Within r2SCAN+U, Co7NaF16 (C2) is found to have a theoretical E_g of 0.27 eV.
Within HSE06 hybrid DFT, La15TlO24 (R-3) is found to have a theoretical E_g of 3.70 eV.
Within HSE06 hybrid DFT, TiMg2GeO6 (R3) is found to have a theoretical E_g of 5.09 eV.
Na2Si2O5 (Pbcm) was studied in HSE06 hybrid DFT, where its theoretical E_g equals 6.22 eV.
Sn3PbTe4 (Pm-3m) was studied in HSE06 hybrid DFT (remark: without spin-orbit coupling), where its theoretical E_g equals 0.24 eV.
Within HSEsol, Ba12Zn11PdZr2S28 (P1) is found to have a theoretical E_g of 2.02 eV.
Ba3Y2O5Cl2 (I4/mmm) was studied in HSE06 hybrid DFT, where its theoretical E_g equals 5.19 eV.
CaSrBaH4F2 (I4mm) was studied in HSE06 hybrid DFT, where its theoretical E_g equals 2.51 eV.
Ir24Ge2O3 (P-1) was studied in r2SCAN meta-GGA, where its theoretical E_g equals 0.00 eV.
LiGeSe2 (C2/m) was studied in HSE06 hybrid DFT, where its theoretical E_g equals 1.90 eV. As measured, LiGeSe2 (triclinic) has a band gap of 2.08 eV.
IrAsTe (P213) was studied in G0W0 with spin-orbit coupling, where its theoretical E_g equals 1.23 eV.
Li2WO4·H2O (Cc) was studied in r2SCAN meta-GGA, where its theoretical E_g equals 5.57 eV.